Q: What does r2SCAN give for Y_La in Ba3Mg4La (space group P4/mmm) (on 1 of 4 sublattice sites)?
A: The density of states within about 0.4 eV of the Fermi level is 0.946 states/eV per atom.

Task: estimate the PBEsol result for neutral Si_Au in YAuSi (space group Pnma) (24 atoms per supercell).
Answer: density of states within about 0.4 eV of the Fermi level 0.436 states/eV per atom